Computed values

## FeLiCsS₂ (space group No. 67), sulfur-site arsenic, 1 in 12
N12 results
remark: doubtful: the moment doesn't fit the electron count, so bands are partly filled on this k-mesh
net spin magnetization integrated over the cell: 22.77 μB
largest atomic spin magnetic moment: 3.175 μB

## MoLa₆O₁₂ (space group No. 148), oxygen-site phosphorus (next to 4 La), 1 in 24
DFT-PBEsol results
net spin magnetization integrated over the cell: 1 μB

## Pb₄AsI₅ (space group No. 2), neutral lead on the iodine site (site 1 of 3), 30-atom cell
DFT-HSE06 results
remark: doubtful
net spin magnetization integrated over the cell: 1 μB
largest atomic spin magnetic moment: 0.393 μB

## FrTl2F7 (space group Cmmm), neutral H interstitial, 30-atom cell
r2SCAN+D4 results
net spin magnetization integrated over the cell: 1 μB
largest atomic spin magnetic moment: 0.796 μB

## TlNiGaF6 (space group P312), neutral Ni interstitial, 27-atom cell
r2SCAN+rVV10 results
net spin magnetization integrated over the cell: 6 μB
largest atomic spin magnetic moment: 1.735 μB

## TiLa₂MgO₆ (space group No. 12), neutral magnesium on the lanthanum site, 30-atom cell
r2SCAN+D3(BJ)-ATM results
net spin magnetization integrated over the cell: 1 μB
largest atomic spin magnetic moment: 0.446 μB

## Y₂CBr₂ (space group No. 166), carbon-site arsenic, 1 in 7
HSE12 results
remark: doubtful
net spin magnetization integrated over the cell: 0.500 μB
largest atomic spin magnetic moment: 0.028 μB

## NiMg₂O₄ (space group No. 74), nickel-site cobalt, 1 in 8
DFT-PBEsol results
net spin magnetization integrated over the cell: 1.05 μB
largest atomic spin magnetic moment: 0.711 μB

## AsOF (space group No. 9), arsenic-site germanium, 1 in 12
r2SCAN+rVV10 results
net spin magnetization integrated over the cell: 1 μB

## PtK₂Te₂ (space group No. 12), tellurium-site antimony, 1 in 14
mBEEF results
net spin magnetization integrated over the cell: 1 μB
largest atomic spin magnetic moment: 0.217 μB

## 2H-CuYO₂, copper-site cobalt, 1 in 8
DFT-PBEsol results
net spin magnetization integrated over the cell: 2 μB
largest atomic spin magnetic moment: 1.870 μB

## CaGe₂O₅ (space group No. 55), germanium-site niobium (6-fold site), 1 in 8
r2SCAN+D3(BJ) results
net spin magnetization integrated over the cell: 1 μB
largest atomic spin magnetic moment: 0.519 μB

## ordered Mg₀.₂₅Cd₀.₇₅Po (space group No. 121), magnesium-site indium, 1 in 4
DFT-PBEsol results
remark: doubtful
net spin magnetization integrated over the cell: 0.459 μB
largest atomic spin magnetic moment: 0.066 μB

## Al2TeSe4 (space group I4/m), neutral Al vacancy, 28-atom cell
DFT-PBEsol results
remark: doubtful
net spin magnetization integrated over the cell: 0.050 μB
largest atomic spin magnetic moment: 0.003 μB

## Mg₆PSe₅ (space group No. 160), far pair
DFT-r2SCAN results
net spin magnetization integrated over the cell: 2 μB
largest atomic spin magnetic moment: 0.464 μB
E(pair) − E(isolated defects): -0.046 eV

## InNi₅Te (space group No. 123), neutral nickel on the tellurium site, 28-atom cell
DFT-HSE06 results
net spin magnetization integrated over the cell: 0.964 μB
largest atomic spin magnetic moment: 0.964 μB